Simulation summary

| formula | case | functional | remark | formation energy (against Ir(CH2CHCHCH2)Cp(g)) [eV] | E_ads − E_ads(clean surface), positive if weaker [eV] |
|---|---|---|---|---|---|
| Ir(CH2CHCHCH2)Cp adsorbed on Ir(211) precovered with 7.7 NH per nm² | 1.82 nm² surface supercell | rev-vdW-DF2 | this method missed its lab check on clean surfaces | -1.95 | 2.51 |